## NiCo2S4 in Fd-3m, -2% biaxial strain in the (001) plane
r2SCAN results
electronic DOS in a window of about ±0.4 eV centered on the Fermi energy: 0.515 states/eV per atom
energy relative to the unstrained structure: 9.216 meV atom⁻¹
mean biaxial stress (tension positive): -5.058 GPa

## tetragonal Au2 Br5 K3 in No. 139
rSCAN results
remark: doubtful: it includes the strain energy of another functional's geometry
ΔE_f: -1.11 eV/atom

## rhombohedral Hg2 S3 Te1 Zn2 in No. 160
vdW-DF results
remark: doubtful: it includes the strain energy of another functional's geometry
ΔE_f: -0.46 eV/atom

## ZnAl2SnN4 in Cm
PET-OMat-S (machine-learned potential) results
polycrystalline transverse sound velocity: 4.175 km s⁻¹
Debye characteristic temperature from elastic data: 601.2 K

## PbTi2NbO6 in Fm-3m, at 8 GPa
optB86b-vdW results
remark: doubtful: a missing or small moment may come from starting with too little spin, or none
net spin moment: 0.00 Bohr magnetons per atom

## rhombohedral C3 Ge5 Pb1 Si7 in No. 160
PET-MAD-S 1.6 (machine-learned potential) results
V/N: 18.1 Å^3/atom

## tetragonal Au3 Co1 Ni12 in No. 123, lattice parameters set to CoNi12Cu3 values
PET-OMat-S (machine-learned potential) results
c44: 150.4 GPa
ν_H: 0.341
longitudinal sound velocity v_l (polycrystalline): 5.871 km s⁻¹
polycrystalline transverse sound velocity: 2.881 km s⁻¹
Debye characteristic temperature from elastic data: 434.2 K

## trigonal C1 Ge14 Si1 in No. 156
GFN1-xTB (tight binding) results
V/N: 22.7 Å^3/atom

## Sr2Si3O8 in C2/m
r2SCAN results
ΔE_f: -3.02 eV/atom

## rhombohedral In1 La1 S2 in No. 166
MACE-MPA-0 (machine-learned potential) results
V/N: 28.1 Å^3/atom

## α-silver gallium oxide in No. 166, (0001) in-plane biaxial strain of +1.5%
TPSSh results
computed band gap: 1.45 eV
observed: unstrained AgGaO2 (α, R-3m): band gap = 2.4 eV

## tetragonal Cu1 Nb2 Sb3 in No. 115
PBEsol results
ΔE_f: -0.23 eV/atom

## tetragonal Cu2 Fe1 Ga3 in No. 123
PET-OMat-S (machine-learned potential) results
B_0: 119 GPa

## orthorhombic Ir1 Si1 Ti1 in No. 62, -0.5% [001] uniaxial strain
r2SCAN results
electronic DOS in a window of about ±0.4 eV centered on the Fermi energy: 0.606 states/eV per atom
energy relative to the unstrained structure: 0.362 meV atom⁻¹
longitudinal stress in uniaxial tension (+) or compression (−): -1.548 GPa

## tetragonal Cu1 Ga2 Te4 in No. 121, initial structure Fmm2
LDA results
c33: 56.83 GPa
c44: 23.92 GPa
ν_H: 0.322
longitudinal sound velocity v_l (polycrystalline): 3.273 km s⁻¹
polycrystalline transverse sound velocity: 1.677 km s⁻¹
Debye characteristic temperature from elastic data: 184.5 K

## Sr3PSb in Pmmn
HSE06 results
ΔE_f: -1.17 eV/atom